Computed values

| Crystal | Space group | System | Method | Remark | Result | measured |
|---|---|---|---|---|---|---|
| Hg3Zn3SeTe5 | P3m1, trigonal | - | PET-MAD-S 1.6 (machine-learned potential) | - | shear modulus (Hill average) 17.33 GPa; Young's modulus (Hill average) 45.92 GPa; elastic constant C11 63.49 GPa; elastic constant C12 31.88 GPa; elastic constant C13 28.93 GPa; elastic constant C33 89.33 GPa | - |
| SnBrI | Pnma, orthorhombic | biaxially strained by +1.5% in the (001) plane, cell otherwise fixed | DFT (LDA) | - | hole mass (harmonic mean over directions) 0.598 m_e | - |
| orthorhombic perovskite NaTaO3 | Pnma, orthorhombic | - | DFT-r2SCAN | - | calculated band gap 3.17 eV | band gap 4.0 eV (perovskite, approximate) |
| KCeRu2O6 | P4/mmm, tetragonal | - | SevenNet-l3i5 (machine-learned potential) | - | bulk modulus 194 GPa | - |
| Au5Ag | P-62m | - | TM | - | volume 17.1 Å³ per atom | - |
| MgZrTe2 | P63/mmc | - | MACE-MPA-0+D3(BJ) (machine-learned potential) | - | formation energy -0.84 eV per atom | - |
| Mo2SnC | R3m, rhombohedral | - | DFT-PBEsol | - | density of states within about 0.2 eV of the Fermi level 0.679 states/eV per atom; mean Fermi velocity 4.110 10⁵ m/s | - |
| Zr2RuGe2 | P4/mbm, tetragonal | +1% uniaxial deformation along [110], cell otherwise fixed | HSEsol | - | density of states within about 0.2 eV of the Fermi level 0.234 states/eV per atom; energy relative to the unstrained cell 1.832 meV/atom; uniaxial stress, positive in tension 3.436 GPa | - |
| MgAl2Se4 | Ima2 | C2 order | WC | - | electron effective mass 0.19 electron masses | - |
| SrLuF5 | C2/c, monoclinic | - | PET-MAD-S 1.6 (machine-learned potential) | without LO-TO splitting | highest zone-center phonon 465 cm⁻¹ | - |
| Sr2CaB6O12 | R-3, rhombohedral | - | WC | doubtful: it includes the strain energy of another functional's geometry | formation energy -2.75 eV per atom | - |
| RhMnNi2Se8 | C2/m, monoclinic | 4 GPa | sX-LDA | not the ground state; doubtful | magnetic moment 0.20 μB per atom | - |